- AsP3Te6 (Cm, No. 8): r2SCAN+D3(BJ) mean interatomic distance between arsenic and its 3 nearest neighbouring atoms 2.670 Å, mean interatomic distance between phosphorus and its 3 nearest neighbouring atoms 2.655 Å
- NaAsS2 (Cc, No. 9): DFT-r2SCAN mean interatomic distance between arsenic and its 3 nearest neighbouring atoms 2.286 Å